Simulation summary

Calculations on a surface Hf atom (bonded to 7 O, and to Si of the adsorbate; 3.3 Å below the adsorbate-free surface's top heavy atom) beside intact adsorbed SiH2 on amorphous HfO2 with 6.7 OH per nm² (coverage 0.84 per nm²) with r2SCAN+rVV10 (remark: one small patch, and a learned potential made the glass; at best metastable, as a reacted form is lower; a bond of the surface opens) yield a shortest bond length Hf-O of 2.04 Å, a longest bond length Hf-O of 2.37 Å and a bond length Hf-Si (to the adsorbate) of 2.61 Å.